Computed values

Calculations on Cu(111) slab, initially bare, with I surface coverage of 9.1 atoms per square nanometre (surface unit cell of 0.66 nm²) with r2SCAN+rVV10 (remark: a rebuilt layer, which a real surface needn't reach; from a provisional projection) yield an average I–Cu ICOHP of added I bonded to 3 Cu of -1.30 eV and a mean ICOBI per I–Cu bond, added I with 3 Cu neighbours of 0.22.